First-principles data

formula; space group; functional; formation energy from the elements [eV atom⁻¹]
V2Au6AlC; P2/m; DFT (r2SCAN); -0.26
Mg₂P₃Cl; C2/c; DFT (r2SCAN); -0.86
BiIO6; P312; r²SCAN+rVV10; -0.37
TlAsO3; Pbcm; r²SCAN+rVV10; -1.24
SnAlBa₃F₅; R3̄m; DFT (r2SCAN); -3.20
AuSb₂Te₄; R3m; r²SCAN+rVV10; -0.04
CuY₂O₂Br₃; P2₁/m; r²SCAN+rVV10; -2.50
ZnNi₄Sb₂; R3m; DFT (r2SCAN); -0.13
RbLiF2; C2/c; DFT (r2SCAN); -3.02
Ir₃Te₆Se₂; R3̄; DFT (r2SCAN); -0.23
Cu₂Tl₂GeS₄; Ibam; HSE06+D3; -0.42
Bi₂Zr₃H₄; I4/mmm; r²SCAN+rVV10; -0.52
Tb2CrN2S2; I4/mmm; DFT (r2SCAN); -1.73
ZrScLiTe₄; P3m1; r²SCAN+D4; -1.20
Cu₂ZrGe₂; I4/mmm; DFT (r2SCAN); -0.32
BaSbO₂I; P4/nmm; r²SCAN+rVV10; -1.88